Calculated properties

- H at the asymmetric 70° grain boundary (10 -6 -4 1)/(8 -6 -2 -9) in hcp Ru, lowest arrangement found, 7.94 solute atoms per nm²: PBEsol (remark: not checked against measurements; the solute changed the boundary's structure; a lower structure may exist) E_seg relative to the most stable site in bulk Ru, averaged per solute atom (negative if bound) -0.34 eV